Simulation summary

Formula & Symmetry & Case & Theory & Remark & Theoretical Eg^QP (G₀W₀) [eV] \\
\hline
Ti12GeW2O32 & C2 & - & G0W0 from r2SCAN & - & 3.94 \\
KBa2PCl2 & P6_3/mmc & - & G0W0 from r2SCAN & - & 2.63 \\
Cs7MgTe5F23 & P-1 & - & G0W0 from r2SCAN & - & 4.79 \\
CsNdTe2 & P63/mmc & - & G0W0 from r2SCAN & 4f levels left out & 2.54 \\
DyO(NO3) & Aem2 & - & G0W0 from r2SCAN & 4f levels left out & 5.93 \\
BiZn3O3F5 & P2_1/m & - & G0W0 from r2SCAN & - & 2.48 \\
Sr4Sm4Ga3AlO16 & C2 & against: CdTe & G0W0 from r2SCAN & 4f levels left out & 6.25 \\
Sr4Nd4Ga3AlO16 & C2 & against: CdTe & G0W0 from r2SCAN & 4f levels left out & 5.88 \\
MgCO3 & R32 & - & G0W0 from r2SCAN & - & 9.09 \\
TlGa5O8F2 & C2/m & - & G0W0 from r2SCAN & - & 2.69 \\
AlTi4Ge2AsO16 & Pmma & against: water & G0W0 from r2SCAN & - & 3.17 \\
RbLaSi2Te2O12 & C2 & - & G0W0 from r2SCAN & - & 5.51 \\
TlCd3TiTa3O14 & R-3m & - & G0W0 from r2SCAN & - & 2.65 \\
Na4BaTi2Si10B2O30 & P-1 & - & G0W0 from r2SCAN & - & 6.64 \\
Ba3AlO4F & I4/mcm & - & G0W0 from r2SCAN & - & 6.38 \\
Cs3TeF & Pm-3m & - & G0W0 from r2SCAN & - & 4.17 \\